First-principles data

compound; case; method; p-orbital spin population in the atom's PAW sphere [electrons]
m-HfO2; Cu(i)-Si(Hf) associate, charge 0, spin 1/2, about C1 symmetry, nucleus: O with 1 Si at 1.64 Å and 2 Hf at 2.08 to 2.19 Å, 3.1 Å from the atom with the most spin; HSE06; 0.022